Simulation summary

OH-terminated amorphous SiO₂ (4.1 OH/nm²), reaction O-Si(SiCl3)Cl2* + H2O → O-Si(SiCl3)Cl(OH)* + HCl (co-reactant's ligand exchange; following O-H* + Si2Cl6 → O-Si(SiCl3)Cl2* + HCl; the grafted Si is bonded to one O of the surface; SiCl3 = trichlorosilyl), slab model with a 1.45 nm² lateral cell / RPBE//r2SCAN+rVV10 (remark: not checked against measurements; one patch of a glass that a learned potential made) / adsorption energy before reaction (negative if bound) -0.19 eV / reaction energy (from the separated reactants to the separated products) -0.16 eV / reaction energy (from the separated reactants to the adsorbed products, before desorption) -0.24 eV / desorption energy of the gaseous product 0.08 eV